{"formula": "SnTe3", "sg": "P4/mmm", "xc": "r²SCAN+rVV10", "shear modulus [GPa]": 14, "Young's modulus E [GPa]": 38}
{"formula": "Y2Bi4O8Te", "sg": "P4/mmm", "xc": "r2SCAN", "shear modulus [GPa]": 30, "Young's modulus E [GPa]": 78}
{"formula": "Ni4MoO5", "sg": "I4/m", "xc": "r²SCAN+U", "shear modulus [GPa]": 81, "Young's modulus E [GPa]": 214}
{"formula": "MgAlTi6N8", "sg": "Fm-3m", "xc": "PBEsol", "shear modulus [GPa]": 205, "Young's modulus E [GPa]": 495}